DFT results

When Co2RhLa [R-3m] is calculated with SevenNet-0 (machine-learned potential), the elastic constant C44 is 15.99 GPa and the Poisson's ratio (Hill average) is 0.376.
We ran PET-OMat-S (machine-learned potential) on Co4Mn3Ge [I4/mmm] and found that its elastic constant C44 is 130.2 GPa, its Poisson's ratio (Hill average) is 0.304, its longitudinal speed of sound in a polycrystal is 6.371 km/s, its transverse speed of sound in a polycrystal is 3.383 km/s and its elastic Debye temperature is 497.2 K.
When Li7O2Cl3 [I4/mmm] is calculated with PET-OMat-S (machine-learned potential), the elastic constant C44 is 27.59 GPa, the Poisson's ratio (Hill average) is 0.239, the longitudinal speed of sound in a polycrystal is 6.339 km/s, the transverse speed of sound in a polycrystal is 3.714 km/s and the elastic Debye temperature is 523.9 K.
We ran PET-OMat-S+D3(BJ) (machine-learned potential) on Al3GaSc2P6 [P31m] and found that its elastic constant C44 is 19.77 GPa, its highest zone-centre vibration of the computed cell is 403.6 cm⁻¹, its Poisson's ratio (Hill average) is 0.373, its longitudinal speed of sound in a polycrystal is 6.298 km/s, its transverse speed of sound in a polycrystal is 2.835 km/s and its elastic Debye temperature is 340.1 K.
We ran SevenNet-0 (machine-learned potential) on Ni2AuSi [P4/mmm] and found that its elastic constant C44 is 30.70 GPa, its Poisson's ratio (Hill average) is 0.403, its longitudinal speed of sound in a polycrystal is 4.510 km/s, its transverse speed of sound in a polycrystal is 1.819 km/s and its elastic Debye temperature is 263.5 K.
When InSc2LuN4 [P4/mmm] is calculated with PET-MAD-S 1.6 (machine-learned potential), the elastic constant C44 is 149.0 GPa, the Poisson's ratio (Hill average) is 0.195, the longitudinal speed of sound in a polycrystal is 7.101 km/s, the transverse speed of sound in a polycrystal is 4.370 km/s and the elastic Debye temperature is 624.6 K.
We ran PET-OMat-S (machine-learned potential) on Cr2RhAu5 [I4/mmm] and found that its elastic constant C44 is 57.21 GPa, its Poisson's ratio (Hill average) is 0.366, its longitudinal speed of sound in a polycrystal is 3.398 km/s, its transverse speed of sound in a polycrystal is 1.562 km/s and its elastic Debye temperature is 205.1 K.
We ran PET-MAD-S 1.6 (machine-learned potential) on Al4In4PAs7 [R3m] and found that its elastic constant C44 is 28.30 GPa, its Poisson's ratio (Hill average) is 0.285, its Vickers hardness (empirical estimate) is 4.796 GPa, its longitudinal speed of sound in a polycrystal is 4.786 km/s, its transverse speed of sound in a polycrystal is 2.624 km/s and its elastic Debye temperature is 296.9 K.
We ran MACE-MPA-0 (machine-learned potential) on Zr2Pr2O5S2 [I4/mmm] and found that its elastic constant C44 is 26.20 GPa, its Poisson's ratio (Hill average) is 0.346, its longitudinal speed of sound in a polycrystal is 5.919 km/s, its transverse speed of sound in a polycrystal is 2.871 km/s and its elastic Debye temperature is 365.5 K.
We ran DFT-PBEsol on Hg3Cd3S4Se2 [P3m1] and found that its elastic constant C44 is 13.40 GPa, its Poisson's ratio (Hill average) is 0.376, its longitudinal speed of sound in a polycrystal is 3.459 km/s, its transverse speed of sound in a polycrystal is 1.543 km/s and its elastic Debye temperature is 174.6 K.
We ran PET-OMat-S (machine-learned potential) on CdNaRbS2 [I-4m2] and found that its elastic constant C44 is 0.81 GPa and its Poisson's ratio (Hill average) is 0.359.
We ran EAM (force field) on CoNi3Cu2 [P3m1] and found that its elastic constant C44 is 61.92 GPa, its Poisson's ratio (Hill average) is 0.293, its longitudinal speed of sound in a polycrystal is 5.267 km/s, its transverse speed of sound in a polycrystal is 2.850 km/s and its elastic Debye temperature is 422.7 K.
When AlLa [Pm-3m] is calculated with DFT-r2SCAN, the elastic constant C44 is 52.86 GPa, the Poisson's ratio (Hill average) is 0.244, the longitudinal speed of sound in a polycrystal is 4.359 km/s, the transverse speed of sound in a polycrystal is 2.536 km/s and the elastic Debye temperature is 277.1 K.
When Al4YIn [P-3m1] is calculated with PET-OMat-S (machine-learned potential), the elastic constant C44 is 5.50 GPa and the Poisson's ratio (Hill average) is 0.403.
We ran SevenNet-l3i5 (machine-learned potential) on LaTiRh2Zn [I-4m2] and found that its elastic constant C44 is 17.07 GPa, its Poisson's ratio (Hill average) is 0.426, its longitudinal speed of sound in a polycrystal is 4.372 km/s, its transverse speed of sound in a polycrystal is 1.565 km/s and its elastic Debye temperature is 197.7 K.
When HfPS [P4/nmm] is calculated with MACE-MPA-0 (machine-learned potential), the elastic constant C44 is 48.22 GPa, the Poisson's ratio (Hill average) is 0.301, the longitudinal speed of sound in a polycrystal is 4.458 km/s, the transverse speed of sound in a polycrystal is 2.380 km/s and the elastic Debye temperature is 312.0 K.